Computed values

monoclinic hafnium oxide in P21/c, no. 14, complex formed by a nitrogen dopant on an oxygen site and hydrogen at an interstitial site, charge +2, at a 3-fold site of O, C1 symmetry, atom: the defect's N, with 1 H, 1 O and 2 Hf as neighbours by r²SCAN => on-site force constant (stiffest axis, with all other atoms held) 50.8 eV/Å², on-site force constant (middle axis, with all other atoms held) 25.6 eV/Å², on-site force constant (softest axis, with all other atoms held) 15.3 eV/Å²
α-quartz silica in P3221, no. 154, complex formed by a carbon dopant on a silicon site and copper at an interstitial site, charge +1, C2 symmetry, atom: the defect's C, with 4 O as neighbours by r²SCAN (remark: the structure may be metastable in r2SCAN) => on-site force constant (stiffest axis, with all other atoms held) 47.1 eV/Å², on-site force constant (middle axis, with all other atoms held) 38.2 eV/Å², on-site force constant (softest axis, with all other atoms held) 30.8 eV/Å²
α-alumina in R-3c, no. 167, nitrogen at an interstitial site, charge 0, C1 symmetry, atom: the defect's N, with 1 O and 3 Al as neighbours by r²SCAN => on-site force constant (stiffest axis, with all other atoms held) 50.1 eV/Å², on-site force constant (middle axis, with all other atoms held) 28.3 eV/Å², on-site force constant (softest axis, with all other atoms held) 9.87 eV/Å²
β-silicon nitride, nitrogen on the silicon site, charge 0, C1 symmetry, atom: the defect's N, with 3 N as neighbours by r²SCAN (remark: further local modes may be missing) => on-site force constant (stiffest axis, with all other atoms held) 29.2 eV/Å², on-site force constant (middle axis, with all other atoms held) 26.9 eV/Å², on-site force constant (softest axis, with all other atoms held) 12.8 eV/Å²
diamond cubic silicon in Fd-3m, no. 227, complex formed by substitutional boron and oxygen at an interstitial site, charge -1, C1 but nearly Cs symmetry, atom: the defect's B, with 4 Si as neighbours by r²SCAN => on-site force constant (stiffest axis, with all other atoms held) 15.9 eV/Å², on-site force constant (middle axis, with all other atoms held) 14.2 eV/Å², on-site force constant (softest axis, with all other atoms held) 12.2 eV/Å²
4H-SiC in P63mc, interstitial H next to interstitial N, 4H polytype, charge +1, Cs symmetry, atom: the defect's H, with 1 C as neighbours by r²SCAN => on-site force constant (stiffest axis, with all other atoms held) 31.1 eV/Å², on-site force constant (middle axis, with all other atoms held) 8.05 eV/Å², on-site force constant (softest axis, with all other atoms held) 4.25 eV/Å², harmonic zero-point energy with H less that with D 97 meV